{"formula": "gaseous GaMe2(OH2)", "case": "name: aquadimethylgallium", "xc": "r2SCAN-D4//ωB97X-D3(BJ)", "remark": "not checked against measurements", "vertical ionization potential [eV]": 6.41, "adiabatic IE [eV]": 5.14, "vertical EA [eV]": 0.23, "adiabatic electron affinity (optimised anion fragmented but still loosely held together) [eV]": 1.03, "vertical detachment energy of the anion (weakly bound fragments) [eV]": 1.59}
{"formula": "InGaZnO4 (amorphous, quench rate = 270 K/ps)", "case": "Zn atom (bonded to 5 O; 2.32 Å from the defect) at interstitial H (charge -1; as H on metal; nearest metals Ga at 1.6 Å, Zn at 2.3 Å, Zn at 2.5 Å, In at 3.1 Å and Ga at 3.1 Å)", "xc": "r2SCAN", "remark": "not checked against measurements; a learned potential made the glass; usually not the lowest form at this charge; without the cell's charged background, about 0.2 eV higher per unit of positive charge; with the core hole its sign may differ", "initial-state Zn 1s core-level shift (CLS) from the mean Zn binding energy in the defect-free film [eV]": -0.06, "initial-state Zn 1s core-level binding energy shift relative to the same atom in the defect-free structure [eV]": -0.12}
{"formula": "adsorbed HBr on Si-terminated Mo3Si(110)", "xc": "optB88-vdW//rev-vdW-DF2", "remark": "the same calculation in rev-vdW-DF2 missed its lab check on binding energies; some starts fell apart, so it may be short-lived", "ΔG_ads (harmonic approximation, 200 °C, 10 Pa) [eV]": 0.67, "ΔG_ads (harmonic approximation, 300 °C, 10 Pa) [eV]": 0.88, "ΔG_ads (harmonic approximation, 400 °C, 10 Pa) [eV]": 1.08}
{"formula": "tetragonal ZrO2 (P42/nmc) with cation sites 12.5% occupied by Ta and 3.12% vacant as charge compensation", "case": "fully relaxed, single Zr27Ta4O64 SQS", "xc": "r2SCAN", "remark": "not checked against measurements", "shortest lattice parameter of the pseudocubic cell [Å]": 5.082, "pseudocubic lattice parameter bpc, with apc ≤ bpc ≤ cpc [Å]": 5.090, "long-axis lattice parameter of the pseudocubic cell [Å]": 5.230}
{"formula": "β-Si3N4(0001) with 6.0 NH2 and 6.0 NH per nm²", "case": "C atom (in C5MoO5; bonded to O and Mo; C-O 1.15 Å, C-Mo 2.04 Å; one of 4 alike) of the adsorbed product of the step Mo(CO)6 → Mo(CO)5* + CO, coverage 0.67 per nm²", "xc": "PBEsol ΔSCF on r2SCAN+rVV10 geometries", "remark": "its lab check passed, but had no case like this; the product may have lower forms", "C 1s BE (vs. E_vac of the adsorbate-free surface, one-point calibration to experiment) [eV]": 290.83}
{"formula": "RhSi", "sg": "Pnma", "xc": "PBEsol + defect scattering theory", "remark": "not checked against measurements; this defect holds the excess only above a site fraction of about 7e-12 at 400 °C; only the initial slope, as a whole at.% may add far less", "off-stoichiometry residual resistivity coefficient per at.% Si excess, for Si atoms occupying Rh sites at low defect concentration [micro-ohm cm]": 164}
{"formula": "bare (0001) face of ruthenium", "case": "reaction Ru(EtCp)2 → C14H17Ru* + H* (by C-H scission; Ru(EtCp)2 = bis(ethylcyclopentadienyl)ruthenium) at a full inhibitor layer of trimethoxy(propyl)silane (bound by Si(nPr)(OMe)3 → SiC6H15O3* + ½ H2; 1.9 per nm²), less one molecule per cell,, supercell area 1.57 nm², p_gas = 10 Pa", "xc": "transition-state theory on rev-vdW-DF2//r2SCAN+rVV10", "remark": "not checked against measurements; assumes that the H is carried off; with estimated vibrations", "log10(net TOF / s⁻¹) at 150 °C, without competing reactions": 4.2, "log10(net TOF / s⁻¹) at 250 °C, without competing reactions": 4.1, "log10(net TOF / s⁻¹) at 350 °C, without competing reactions": 4.1}
{"formula": "amorphous In-Ga oxide (In:Ga = 1:1)", "case": "Ga atom (bonded to 5 O; 3.12 Å from the defect) at interstitial H (charge -1; as H on metal; nearest metals In at 1.8 Å, Ga at 2.7 Å, In at 2.8 Å, Ga at 2.9 Å and Ga at 3.1 Å)", "xc": "HSE06 on r2SCAN geometries", "remark": "such values missed their lab check; a learned potential made the glass; usually not the lowest form at this charge; the sign means little, as η is near 1", "⁷¹Ga NMR quadrupolar coupling parameter C_Q [MHz]": 13.6}